Formula, Space group, System, Theory, Remark, Result
SnMoS2Se2, "Pm, monoclinic", -, PBE+D3(BJ), -, volume 21.0 Å³ per atom
Mg2TiSiO6, R3, "neutral Mg vacancy (site 2 of 2), 40-atom cell", r2SCAN, -, net spin moment of the cell 2 μB; largest spin moment on one atom 0.216 μB
Si2CN4, "Aea2, orthorhombic", "(100) face, d_slab = 11.0 Å", MACE-MPA-0 (machine-learned potential), -, surface energy 1.24 J/m²
Sn3ZnO4, "Pmm2, orthorhombic", -, PBEsol, -, electron effective mass 0.48 electron masses
Zn2STe, "P3m1, trigonal", "(11-20) face, d_slab = 4.0 Å", PBEsol+D3(BJ), -, electron affinity 2.94 eV
zinc-blende indium monoantimonide, "F-43m, cubic", "(110) face, d_slab = 9.2 Å", MS2, doubtful: it includes the strain energy of another functional's geometry, surface energy 0.45 J/m²
molybdenum hemicarbide, "Pbcn, orthorhombic", "(010) face, d_slab = 9.1 Å", PBE, -, mean distance to the nearest neighbour 2.081 Å; distance between the film's outermost nuclei 7.659 Å; shortest distance between two atoms 2.031 Å
In4BP5, Cm, -, r2SCAN, -, formation energy -0.21 eV per atom
HfZrTiN3, "P3m1, trigonal", "Sn incorporated on the Ti sublattice, (0001)-oriented, in-plane biaxial strain of +3%, 1 of 4 sites doped", LDA, -, density of states within about 0.4 eV of the Fermi level 0.364 states/eV per atom
Mn3Sn, "P63/mmc, hexagonal", -, PBEsol, -, volume 13.2 Å³ per atom
Ta2WRu, "P4/mmm, tetragonal", "Ti incorporated on the Ta sublattice, 1-in-16 replacement", PBEsol, -, substitution energy -0.40 eV
MgCdZnS2O, Cmc21, -, PBE, -, formation energy -1.18 eV per atom